When gaseous GeMe3(dmae)⁺ (doublet, cation of: (2-dimethylaminoethoxy)trimethylgermane) is calculated with ωB97X-D3(BJ), the largest C-Ge-N angle is 110 degrees, the smallest C-Ge-O angle is 102 degrees, the largest C-Ge-O angle is 106 degrees and the N-Ge-O angle is 4 degrees.